With a learned potential (on structures that it relaxed and DFT didn't), we obtain for double perovskite Ba2MgTeO6 (ion: O, by: vacancy, directions: 1) a MLIP migration energy for vacancy-mediated O diffusion along the most favorable pathway of 2.01 eV.